Calculated properties

1. F2 Sr1 [Fm-3m, #225], fluorite structure, uniaxial tension along [100], all other stress components relaxed: RPBE (remark: not checked against measurements; in r2SCAN an instability sets in before the peak) engineering strain corresponding to the ideal tensile strength 47.5 %
2. selenium-doped silicon (Fd-3m) with a substitutional dopant concentration of 7.7×10²⁰ cm⁻³ (1.56 at.%), periodic charge-neutral doping, pristine r2SCAN lattice constants, SOC not included: TASK on r2SCAN geometries (remark: not checked against measurements; its carriers are neither clearly free nor bound) shift of the valence band maximum on doping, referenced to the host atomic cores -0.102 eV, band-unfolding weight of the VBM state 97 %, Se share of the VB edge 2.0 %
3. Si0.5Ge0.5(100)-(2×1), with one Cl on each dimer atom, one impact of a neutral 50 eV Ar atom, incident at 75° from the normal, on a line that passes 1.96 Å from Cl 2.0 Å above the top and 1.78 Å from Cl 1.9 Å above the top, slab at 0 K, depths below the host's highest atom, negative above it: r2SCAN molecular dynamics (remark: one trajectory, not a mean) projectile kinetic energy at 0.8 fs 50.02 eV, projectile kinetic energy at 5 fs 50.04 eV, projectile kinetic energy at 9.2 fs 50.07 eV, projectile kinetic energy at 13.4 fs 50.11 eV, projectile kinetic energy at 17.6 fs 50.14 eV, projectile kinetic energy at 21.7 fs 50.16 eV
4. hydroxylated monoclinic HfO2(001), with 7.6 bridging OH per nm², Sn atom (in C8H25N4Sn; bonded to 4 N, and to 2 O of the surface) of reacted Sn(NMe2)4 (turned into C8H25N4Sn (with H from the slab, on Hf and O)), coverage 0.95 per nm²: HSE06 ΔSCF on r2SCAN+rVV10 geometries (remark: not checked against measurements; other products may be lower) ΔEB(Sn 3d5/2) relative to Sn bonded to 4 N in gas-phase TDMASn 0.22 eV
5. gas-phase ion-pair formation e⁻ + AsCl2(OiPr) → AsCl2⁻ + OiPr⁺ (rearranged) + e⁻: r2SCAN-D4//ωB97X-D3(BJ) (remark: not checked against measurements; a ground state's spin is unsure) 0 K thermochemical threshold energy 7.14 eV
6. (101)-oriented alpha-cristobalite SiO2 with a silanol number of 4.9 OH/nm2 (all single silanols), reaction O-SiI3* + H2O → O-SiI2(OH)* + HI (co-reactant's ligand exchange; following O-H* + SiI4 → O-SiI3* + HI; the grafted Si is bonded to one O of the surface), computational cell spanning 1.63 nm^2: transition-state theory on HSE06-D3(BJ)//r2SCAN+rVV10 with a CCSD(T) cluster correction (remark: r2SCAN+rVV10 missed its lab check on barriers) log10 of the first-order rate constant in s⁻¹ for barrier crossing from the adsorbed state at 300 °C 2.9, log10 of the first-order rate constant in s⁻¹ for barrier crossing from the adsorbed state at 400 °C 4.2
7. diamond cubic Si [Fd-3m], Pt on Si's site next to S on Si's site, net spin 1 μB at charge -1 and 0 μB at charge -2, in a metastable form at charge -1: DD-r2SCAN (remark: it has rearranged away from the named sites; one charge is never the lowest (negative U); such values missed their lab check) vertical PL energy, conduction band electron captured by the defect at q = -1 0.61 eV, optical ionization energy (vertical) for hole detrapping from charge -1 0.54 eV
8. Ga2O3 (amorphous), reaction Ga-O + HF → Ga-F + H-O of one molecule with one Ga-O bond, at a typical 1.84 Å bond making Ga–O–Ga angles of 99° and 129°, target Ga bonded to 5 O, leaving O to 3 Ga: PBE0-D3(BJ) on r2SCAN+rVV10 geometries (remark: a learned potential made the glass) theoretical band gap Eg at Γ of the pristine host (no molecule present) 4.38 eV, theoretical cell bandgap at the Γ point with the molecule adjacent, prior to reaction 4.38 eV
9. surface-fluorinated monoclinic ZrO2(-111) (F coverage: 18.0 atoms/nm²), ligand transfer F* + SOCl2 → Cl* + SOFCl, which hands Cl to a top Zr atom (originally bonded to 5 F and 3 O), in-plane supercell area: 1.33 nm2: r2SCAN+rVV10 (remark: this method missed its lab check on barriers; a lower path may exist; other bonds change too; the barrier may be largely the molecule's release from another site; the ligand ends on another atom; the products lie above the transition state; the saddle covers only part of the step; the saddle may be that of another motion; the starting site has a lower form; the surface is metastable, as it has a lower form) overall barrier height with desorption, max(Ej − Ei) for state j after state i 1.08 eV
10. unsupported orthorhombic GeO2(001) film (α-PbO2 type, Pbcn, 10 cation layers), indexing cell: 4.3 × 5.3 × 4.8 Å, adsorbates: none: r2SCAN+rVV10 (remark: this method missed its lab check) Δd_1,2/d_bulk (cation layers counted from the surface, average of both surfaces) 0.6 %, Δd_2,3/d_bulk (cation layers counted from the surface, average of both surfaces) 0.5 %, Δd_3,4/d_bulk (cation layers counted from the surface, average of both surfaces) 0.0 %, Δd_5,6/d_bulk (cation layers counted from the surface, average of both surfaces) 0.0 %
11. reaction Ru(cymene)(tmm)* → Ru(cyclo[C(C(CH3)2)CHCHC(CH3)CHCH])(tmm)* + H* on Ru(0001) precovered with 10.1 H per nm², 1.59 nm² cell, cymene: p-cymene, tmm: trimethylenemethane: optB88-vdW//rev-vdW-DF2 (remark: the same calculation in rev-vdW-DF2 missed its lab check on clean surfaces' barriers; the search may have missed a lower arrangement of the layer; any barrier to entering the layer is left out) Ea,app (from the gas-phase reactant) -1.06 eV
12. amorphous In-Ga-Zn oxide (In:Ga:Zn = 2:1:1), metal atom (of those within 4 Å) whose 1s level changes most at interstitial H (charge +1): HSE06 ΔSCF on r2SCAN geometries (remark: not checked against measurements; a learned potential made the glass; some sites include a lasting rearrangement of the glass) site-to-site variation (1σ) in the Ga 2p core-level shift across the 7 sites where the atom in question is Ga 0.31 eV, site-to-site variation (1σ) in the In 3d core-level shift across the 19 sites where the atom in question is In 0.31 eV